First-principles data

At the r²SCAN level, Cd₂HgSeTe₂ (space group C2) shows an a-axis lattice constant of 7.681 angstrom, a cell length b of 4.499 angstrom and a lattice parameter c of 10.34 angstrom.
At the r2SCAN+rVV10 level, Zr₂Co₂Sn (space group P4/mbm) shows a density of states within about 0.2 eV of the Fermi energy of 0.734 states/eV per atom.
According to HSE12s, the (100) face of HgC₄N₂H₄Br₂ (space group C2/m) (11.9 Å thick) has a conduction band minimum below the vacuum level of 3.41 eV.
According to r²SCAN, the (10-10) surface of Sc3Ru2IrAl3 (space group P-62m) (5.9 Å film) has an E_surf of 1.77 J m-2.